First-principles data

| formula | system | theory | remark | distance from the attacked Al to the leaving N [Å] | distance from the attacked Al to the molecule's N [Å] | distance from the molecule's N to the transferred H [Å] | distance from the leaving N to the transferred H [Å] |
|---|---|---|---|---|---|---|---|
| AlN glass | reaction Al-N + NH3 → Al-NH2 + H-N of one molecule with one Al-N bond, at one 1.9 Å bond picked as typical, with the attacked Al bonded to 4 N, and the leaving N to 4 Al at angles of 112°, 116° and 121° to the bond, in the product | r2SCAN+rVV10 | a learned potential made the glass; other bonds change too; the attacked bond doesn't fully break | 2.12 | 1.87 | 3.38 | 1.02 |